Within PBE, ScNiBeAl (F-43m) is found to have a calculated bandgap of 0.0 eV. SrRh3Cu2 (P6/mmm) was studied in r2SCAN, where its formation energy equals -0.1 eV/atom. Ta4ReRu3 (R-3m) was studied in PBE, where its shear modulus of elasticity equals 75.7 GPa and its modulus of elasticity equals 207 GPa. Within r2SCAN+D4, P2NBr7 (C2) is found to have a calculated bandgap of 1.8 eV.